First-principles data

According to VASP (HSE06), Si(111) with 1/3 ML each of H, OH and SH has an ionization energy of 5.25 eV and an electron affinity (EA) of 4.08 eV.
At the DFT code (r2SCAN) level, strained Si(111) (−2.5%) functionalized with ⅔ monolayer of H and ⅓ monolayer of Cl shows an ionization energy of 5.09 eV and an electron affinity (EA) of 4.62 eV.
According to VASP (HSE06), strained Ge(111) (+3%) functionalized with ⅔ monolayer of I and ⅓ monolayer of Br has an ionization energy of 5.45 eV.
According to our DFT code (r2SCAN), Si-face 3C-SiC(111) terminated with 2/3 ML CN and 1/3 ML Br under −2.3% strain has an ionization energy of 9.34 eV and an electron affinity (EA) of 7.80 eV.
According to our DFT code (r2SCAN), C-terminated 3C-SiC(111) covered with 1/3 ML each of As, CN and NC at +1.5% strain has an ionization energy of 9.92 eV and an electron affinity (EA) of 8.31 eV.
At the HSE level, ⅔ CF3 + ⅓ As on Ge(111) shows an ionization energy of 6.20 eV and an electron affinity (EA) of 5.45 eV.
At the DFT code (r2SCAN) level, the C-polar (111) surface of zinc-blende SiC with a mixed monolayer (⅓ CH₃, ⅔ N) under an applied strain of −0.5% shows an ionization energy of 5.21 eV and an electron affinity (EA) of 3.53 eV.